DFT results

PBE0 gives strontium calcium bismuth sulfide (Sr2Ca2Bi2S) (#69) a computed energy gap of 1.77 eV.